{"compound": "BaNi4Ga6", "space_group": "P-6m2", "method": "r²SCAN", "unscreened free-carrier plasma energy ħω_p [eV]": 4.57, "lowest principal unscreened plasma frequency [eV]": 3.13, "position of the lowest plasmon resonance [eV]": 12.68, "plasmonic quality factor −ε_1/ε_2 at 633 nm": 0.58, "solar-weighted absorptance of an optically thick sample [%]": 36, "luminous transmittance of a 10 nm thick film [%]": 30}
{"compound": "olivine MnFeSiO4", "experiment": "density 4.249 g/cm³ (olivine, 298 K, X-ray diffraction)", "method": "r2SCAN+U", "modulus of elasticity in shear [GPa]": 50.7, "Young's modulus [GPa]": 135, "Poisson's ratio": 0.33, "density [g/cm3]": 4.27, "K [GPa]": 133, "universal anisotropic index": 0.60}
{"compound": "NiCoSe4", "space_group": "C2/m", "method": "r2SCAN+rVV10", "unscreened plasma frequency [eV]": 3.80, "root mean square (RMS) electron velocity on the Fermi surface [×10⁵ m/s]": 5.39, "resistivity–mean free path product (ρλ) [×10⁻¹⁶ Ω m²]": 19.9, "minimum plasma frequency [eV]": 2.96, "maximum Drude plasma frequency [eV]": 4.25, "figure of merit ρλ along the optimal transport axis [×10⁻¹⁶ Ω m²]": 15.8}
{"compound": "Ca3Pd4Ga7", "space_group": "C2/m", "method": "r²SCAN", "remark": "metallic, and in good metals electrons carry most of the heat", "Pugh's ratio B/G": 2.74, "speed of longitudinal sound waves [km/s]": 4.37, "transverse speed of sound [km/s]": 2.17, "Debye sound velocity v_D [km/s]": 2.43, "characteristic Debye temperature Θ [K]": 274, "minimum lattice thermal conductivity κ_min [W m-1 K-1]": 0.69}